First-principles data

AM05 predicts that BaRh2Sn (R-3m) has a density of states within about 0.2 eV of the Fermi energy of 0.724 states/eV per atom and a Fermi velocity averaged over the Fermi surface of 4.228 10⁵ m/s.
SOGGA11 predicts that La2Ga3Ge (Pmm2) has a density of states within about 0.2 eV of the Fermi energy of 0.380 states/eV per atom.